First-principles data

AgCo in #187
functional: PET-OMat-S (machine-learned potential)
elastic constant C44: 32.17 GPa

GaIn2Sb3 in #119
functional: MACE-MPA-0 (machine-learned potential)
elastic constant C44: 27.94 GPa
Poisson's ratio (Hill average): 0.303
Vickers hardness (empirical estimate): 2.994 GPa
longitudinal speed of sound in a polycrystal: 3.596 km/s
transverse speed of sound in a polycrystal: 1.912 km/s
elastic Debye temperature: 196.5 K

Zn5S3Te2 in R3m
functional: LDA
elastic constant C44: 26.15 GPa

CrMo4N6Zr in #156
functional: PET-OMat-S (machine-learned potential)
elastic constant C44: 229.5 GPa
Poisson's ratio (Hill average): 0.245
longitudinal speed of sound in a polycrystal: 7.939 km/s
transverse speed of sound in a polycrystal: 4.612 km/s
elastic Debye temperature: 702.9 K

Al, initial structure: fcc
functional: revPBE+D3(BJ)
elastic constant C44: 46.97 GPa
observed: C44 28 GPa (fcc)

Ru4CoPtNi2 in P4/mmm
functional: MACE-MPA-0 (machine-learned potential)
elastic constant C44: 174.7 GPa

GeMg2O6Ti in #146
functional: PET-OMat-S (machine-learned potential)
elastic constant C44: 71.51 GPa
Poisson's ratio (Hill average): 0.283
longitudinal speed of sound in a polycrystal: 7.971 km/s
transverse speed of sound in a polycrystal: 4.385 km/s
elastic Debye temperature: 668.0 K

SnGe in P63mc
functional: GFN1-xTB (tight binding)
elastic constant C44: 19.31 GPa
Poisson's ratio (Hill average): 0.336
Vickers hardness (empirical estimate): 3.617 GPa
longitudinal speed of sound in a polycrystal: 4.155 km/s
transverse speed of sound in a polycrystal: 2.065 km/s
elastic Debye temperature: 226.4 K